Calculated properties

| formula | space group | method | result |
|---|---|---|---|
| TmNiSi₂ | Cmcm | PBE | formation enthalpy -0.82 eV/atom |
| Na2Ti3Cl8 | R-3m | r2SCAN+U+rVV10 | computed band gap Eg 2.00 eV |
| Mg2CoH5 | P4/nmm | r²SCAN | magnetization M 0.00 μB/atom |
| LaMgSn | Pnma | r²SCAN | formation enthalpy -0.69 eV/atom |
| LuSc₂Co | Cmcm | PBEsol | computed band gap Eg 0.00 eV |
| cotunnite strontium difluoride | - | r2SCAN0 | computed band gap Eg 10.82 eV |
| TmYb₂NbO₆ | P2₁/c | PBE | average volume per atom 13.1 Å^3/atom |
| ScCoIrGa₄ | P4/mmm | r²SCAN | average volume per atom 15.0 Å^3/atom |